At the r2SCAN+rVV10 level, 3L WS<sub>2</sub> (AbA/BcB/CbC) (atomic planes listed from the bottom, A/B/C for anions and a/b/c for cations) (remark: not checked against measurements) shows a mean electrostatic potential at layer 2's atoms minus layer 1's (from the bottom) of -47.2 mV, an electron transfer upward from layer 1 to layer 2 of 1.62 ×10¹² cm⁻², a mean electrostatic potential at layer 3's atoms minus layer 2's (from the bottom) of -7.2 mV and an electron transfer upward from layer 2 to layer 3 of 0.05 ×10¹² cm⁻².
At the rev-vdW-DF2 level, 5-layer WSe<sub>2</sub> with AbA BaB AbA BaB AbA stacking (atomic planes listed from the bottom, A/B/C for anions and a/b/c for cations) (remark: not checked against measurements) shows a mean electrostatic potential at layer 2's atoms minus layer 1's (from the bottom) of 9.7 mV, a mean electrostatic potential at layer 3's atoms minus layer 2's (from the bottom) of 0.0 mV, a mean electrostatic potential at layer 4's atoms minus layer 3's (from the bottom) of 0.0 mV and a mean electrostatic potential at layer 5's atoms minus layer 4's (from the bottom) of -9.7 mV.
According to HSE06 on r2SCAN+rVV10 geometries, a 4-layer stack of InSe in AbbA CaaC AbbA BaaB stacking (sites lettered from the bottom, anions in capitals) (remark: not checked against measurements) has a mean electrostatic potential at layer 2's atoms minus layer 1's (from the bottom) of 13.5 mV, a mean electrostatic potential at layer 3's atoms minus layer 2's (from the bottom) of -0.4 mV and a mean electrostatic potential at layer 4's atoms minus layer 3's (from the bottom) of -13.3 mV.
According to rev-vdW-DF2 with spin-orbit coupling, 5-ML MoS<sub>2</sub> with AbA/BaB/AcA/BaB/AbA interlayer registry (atomic planes listed from the bottom, A/B/C for anions and a/b/c for cations) (remark: not checked against measurements) has a mean electrostatic potential at layer 2's atoms minus layer 1's (from the bottom) of 9.0 mV, a mean electrostatic potential at layer 3's atoms minus layer 2's (from the bottom) of -59.9 mV, a mean electrostatic potential at layer 4's atoms minus layer 3's (from the bottom) of 59.9 mV and a mean electrostatic potential at layer 5's atoms minus layer 4's (from the bottom) of -9.0 mV.
According to DFT (LDA), a 4-layer stack of H-MoTe2 in AbA CaC AcA CbC stacking (atomic planes listed from the bottom, A/B/C for anions and a/b/c for cations) (remark: not checked against measurements) has a mean electrostatic potential at layer 2's atoms minus layer 1's (from the bottom) of 77.3 mV, a mean electrostatic potential at layer 3's atoms minus layer 2's (from the bottom) of 0.0 mV and a mean electrostatic potential at layer 4's atoms minus layer 3's (from the bottom) of -77.3 mV.
At the r2SCAN+rVV10 level, a 4-layer MoSe<sub>2</sub> slab with the stacking sequence AbA BcB CbC AcA (atomic planes listed from the bottom, A/B/C for anions and a/b/c for cations) (remark: not checked against measurements) shows a mean electrostatic potential at layer 2's atoms minus layer 1's (from the bottom) of -40.0 mV, an electron transfer upward from layer 1 to layer 2 of 1.41 ×10¹² cm⁻², a mean electrostatic potential at layer 3's atoms minus layer 2's (from the bottom) of 0.0 mV, an electron transfer upward from layer 2 to layer 3 of 0.00 ×10¹² cm⁻², a mean electrostatic potential at layer 4's atoms minus layer 3's (from the bottom) of 40.0 mV and an electron transfer upward from layer 3 to layer 4 of -1.41 ×10¹² cm⁻².
At the r2SCAN+rVV10 level, a 5-layer stack of BN in Ab Ba Cb Bc Cb stacking (atomic planes listed from the bottom, A/B/C for anions and a/b/c for cations) (remark: not checked against measurements) shows a mean electrostatic potential at layer 2's atoms minus layer 1's (from the bottom) of 22.4 mV, an electron transfer upward from layer 1 to layer 2 of -0.17 ×10¹² cm⁻², a mean electrostatic potential at layer 3's atoms minus layer 2's (from the bottom) of -118.6 mV, an electron transfer upward from layer 2 to layer 3 of 3.24 ×10¹² cm⁻², a mean electrostatic potential at layer 4's atoms minus layer 3's (from the bottom) of -2.7 mV and an electron transfer upward from layer 3 to layer 4 of -0.01 ×10¹² cm⁻².
According to DFT (LDA), a 3-layer stack of MoSi2N4 in AbBcBbA BaAcAaB AbBcBbA stacking (atomic planes listed from the bottom, A/B/C for anions and a/b/c for cations) (remark: not checked against measurements) has a mean electrostatic potential at layer 2's atoms minus layer 1's (from the bottom) of 6.0 mV and a mean electrostatic potential at layer 3's atoms minus layer 2's (from the bottom) of -6.0 mV.